DFT results

crystal  theory  closest Ti(ads)–Al(surf) contact [angstrom]  largest Ti-C bond length inside the adsorbate [angstrom]  largest C-C bond length inside the adsorbate [angstrom]
Ti(C6H6) adspecies on the Al termination of Al3Ti(110)  rev-vdW-DF2  2.64  2.38  1.44